DFT results

crystal  case  method  remark  result
gaseous MnMe(CO)3  name: tricarbonyl(methyl)manganese  ωB97M-V//ωB97X-D3(BJ)  a ground state's spin is unsure  Mn(3d) character of the hole left by vertical ionisation 78 %; O(2p) character of the hole left by vertical ionisation 11 %; C(2p) character of the hole left by vertical ionisation 9 %; r_rms of the orbital vacated on vertical ionisation 1.4 angstrom
gaseous Mn(CO)2  name: dicarbonylmanganese  ωB97M-V//ωB97X-D3(BJ)  -  Mn(3d) character of the hole left by vertical ionisation 65 %; C(2p) character of the hole left by vertical ionisation 19 %; O(2p) character of the hole left by vertical ionisation 15 %; r_rms of the orbital vacated on vertical ionisation 1.6 angstrom
gaseous MnH(CO)3  name: tricarbonylhydridomanganese  ωB97M-V//ωB97X-D3(BJ)  a ground state's spin is unsure  Mn(3d) character of the hole left by vertical ionisation 78 %; O(2p) character of the hole left by vertical ionisation 11 %; C(2p) character of the hole left by vertical ionisation 10 %; r_rms of the orbital vacated on vertical ionisation 1.4 angstrom